compound & symmetry & method & remark & magnetic moment [μB/atom] \\
\hline
Rb2AgIrBr6 & R-3m & r²SCAN+rVV10 & - & 0.0 \\
TlScF$_{4}$ & P4/mbm & r²SCAN+rVV10 & - & 0.0 \\
CdSi$_{4}$P$_{4}$Cl$_{2}$ & P$\bar{3}$m1 & r²SCAN+rVV10 & - & 0.0 \\
Rb$_{2}$Ra$_{2}$V$_{3}$F$_{12}$ & P$\bar{3}$m1 & r²SCAN+rVV10 & the magnetic order is undecided & 0.0 \\
Te2S7 & C2 & r²SCAN+rVV10 & - & 0.0 \\
Tl2HgF6 & P4mm & DFT-r2SCAN & - & 0.0 \\
YHf$_{2}$NbO$_{8}$ & P1 & DFT-r2SCAN & - & 0.0 \\
Ta$_{2}$W$_{5}$C$_{2}$ & I4/mmm & DFT-r2SCAN & - & 0.0 \\
K$_{8}$Au$_{7}$ & Pm$\bar{3}$m & DFT-PBE & - & 0.0 \\
BaNi2Sb2 & I4/mmm & r²SCAN+rVV10 & - & 0.0 \\
Ti$_{3}$IrH$_{3}$ & Pm$\bar{3}$n & DFT-r2SCAN & - & 0.0 \\
Ti$_{5}$MnFe$_{4}$Pt$_{2}$ & P4/mmm & DFT-PBE & - & 0.0 \\
triclinic TiCrSiO5 & No. 2 & r²SCAN+U & the magnetic order is undecided & 0.0 \\
Dy$_{2}$O$_{2}$BrCl & P4/nmm & DFT-PBE & 4f moments left out & 0.0 \\
CeSi$_{2}$ (cerium disilicide) & Cmcm & DFT-r2SCAN & - & 0.0 \\
NaRh4SbAs2 & P4/mmm & DFT-r2SCAN & - & 0.0 \\
NaCrSnO$_{4}$ & Pm & DFT-r2SCAN & - & 0.0 \\
CsHfF$_{5}$ & P4/mmm & PBE0 & - & 0.0 \\
Ca2P2Se6 & P21/c & r²SCAN+rVV10 & - & 0.0 \\
Hf$_{2}$Zr$_{3}$Au$_{3}$B & P6$_{3}$/mcm & r²SCAN+rVV10 & - & 0.0 \\
ScTi$_{3}$Mn$_{2}$Fe$_{6}$ & P3m1 & DFT-r2SCAN & - & 1.1 \\
(SF$_{3}$)(BF$_{4}$) (trifluorosulfonium tetrafluoroborate) & R3m & r²SCAN+D4 & - & 0.0 \\
MgBe$_{2}$H$_{6}$ & F222 & DFT-r2SCAN & - & 0.0 \\
Ag$_{2}$CoF$_{7}$ & P$\bar{1}$ & r²SCAN+U & - & 0.0 \\
TlPr$_{2}$CuO$_{6}$ & P2$_{1}$/c & DFT-r2SCAN & 4f moments left out & 0.0 \\
NbS$_{2}$I$_{2}$ & C2/m & HSE06+D3 & - & 0.0 \\
LiCrO(AsO$_{4}$) & Pc & r²SCAN+U & the magnetic order is undecided & 0.2 \\
Mn$_{3}$CrO$_{6}$ & C2/m & r²SCAN+U & the magnetic order is undecided & 0.6 \\
Na3CuC4 & R32 & DFT-r2SCAN & - & 0.0 \\
Rb$_{3}$AgTe$_{2}$ & R$\bar{3}$c & DFT-r2SCAN & - & 0.0 \\
tetragonal OsK$_2$I$_6$ & I4/mmm, tetragonal & r²SCAN+rVV10 & - & 0.0 \\
BaRh$_{2}$Be$_{2}$ & I4/mmm & DFT-r2SCAN & - & 0.0 \\